{"formula": "ZrGeTe3Se", "sg": "P2_1/m", "xc": "DFT (r2SCAN)", "smallest principal effective mass of holes [m_e]": 0.23, "hole effective mass in the heaviest direction [m_e]": 5.95, "hole DOS mass [m_e]": 1.01, "energy separation between the highest and second-highest valence bands at the VBM k-point [eV]": 0.22, "smallest separation ΔE_min to the next band for near-edge hole states [eV]": 0.07, "magnitude of the exchange splitting of the valence band edge [eV]": 0.00}